* rhombohedral LaTlSeTe [R3m]: rVV10 calculated bandgap energy 1.34 eV